Task: estimate the r2SCAN meta-GGA result for a (0 1 0)-oriented Mg5ZnO6 surface (No. 65) (12.7 Å slab).
Answer: ⟨d_NN⟩ 2.092 Å, slab thickness between the outermost nuclei 10.69 Å and separation of the closest pair of atoms 2.081 Å

Task: estimate the optB88-vdW result for a neutral Ta vacancy in TaWSSe3 (P3m1) (24-atom cell).
Answer: DOS within ~0.4 eV of E_F 0.245 states/eV per atom

Task: estimate the r2SCAN meta-GGA result for a substitutional Bi impurity at the Hf site (BiHf) (next to 3 C and 3 N) in Hf2ZrCN2 (No. 156) (1 out of 8).
Answer: length of lattice vector a 3.284 Å, unit-cell parameter c 8.035 Å, average distance from the impurity site to the 6 nearest atoms 2.455 Å and ΔV_atom/V_atom 3.328 %

Q: What does DFT (PBEsol) give for YScPt2Bi2 (No. 115)?
A: The ω_max(Γ) of the simulation cell is 212.3 1/cm and the mixing energy relative to YPtBi and ScPtBi in the F-43m structure is 8.827 meV per atom.

Q: What does r2SCAN meta-GGA give for a (10-10) film of GaN (about 14 Å thick)?
A: The calculated lowest direct bandgap is 2.026 eV.

Task: estimate the MACE-MPA-0+D3(BJ) (machine-learned potential) result for the neutral Te vacancy (VTe) (next to 1 Bi and 2 Sb) in BiSb3Se3Te3 (No. 1) (30-atom cell, chemical potentials of the pure elements).
Answer: formation energy 1.14 eV

Q: What does r2SCAN meta-GGA give for Al3GaP3As (No. 8)?
A: The calculated E_g is 1.88 eV.

Q: What does r²SCAN+rVV10 give for calcium plumbate (Ca2PbO4) (No. 55)?
A: The polycrystalline shear modulus in the Voigt-Reuss-Hill approximation is 60.48 GPa, the Hill Young's modulus E_H is 155.6 GPa, the Poisson's ratio (Voigt–Reuss–Hill average) is 0.287, the longitudinal acoustic velocity (polycrystalline average) is 5.755 km s⁻¹, the polycrystalline transverse sound velocity is 3.147 km s⁻¹ and the Debye temperature from elastic constants is 437.2 K.